Simulation summary

G0W0@ωB97X-D3(BJ)//ωB97X-D3(BJ) run on gaseous Sn(OH)(OiPr), name: hydroxo(isopropoxo)tin (remark: not checked against measurements) finished: binding energy of occupied level 2, counted from the highest, with levels of like energy grouped = 10.0 eV, binding energy of occupied level 3, counted from the highest, with levels of like energy grouped = 11.1 eV, binding energy of occupied level 4, counted from the highest, with levels of like energy grouped = 11.4 eV, binding energy of occupied level 5, counted from the highest, with levels of like energy grouped = 12.2 eV, binding energy of occupied level 6, counted from the highest, with levels of like energy grouped = 12.8 eV, binding energy of occupied level 7, counted from the highest, with levels of like energy grouped = 13.1 eV
G0W0@ωB97X-D3(BJ)//ωB97X-D3(BJ) run on gaseous AlH2(OEt), name: ethoxodihydridoaluminium (remark: not checked against measurements) finished: binding energy of occupied level 2, counted from the highest, with levels of like energy grouped = 10.9 eV, binding energy of occupied level 3, counted from the highest, with levels of like energy grouped = 11.6 eV, binding energy of occupied level 4, counted from the highest, with levels of like energy grouped = 13.3 eV, binding energy of occupied level 5, counted from the highest, with levels of like energy grouped = 13.5 eV, binding energy of occupied level 6, counted from the highest, with levels of like energy grouped = 14.1 eV, binding energy of occupied level 7, counted from the highest, with levels of like energy grouped = 14.5 eV